PBEsol ΔSCF on r²SCAN+rVV10 geometries predicts that a Si atom (in SiH3; bonded to 3 H, and to S of the surface) of the adsorbed product of the step S-H* + SiH3(NiPr2) → S-SiH3* + HNiPr2 on zinc-blende ZnS(110) with as many H2S as top-layer Zn, one in three dissociated to SH and H (surface coverage 0.82 nm⁻²) (remark: its lab check passed, but had no case like this; the surface is metastable, as it has a lower form; the product may have lower forms) has a binding energy Eb of the silicon 2p3/2 level with respect to the vacuum level of the surface without adsorbates (calibrated to one measured line) of 105.41 eV.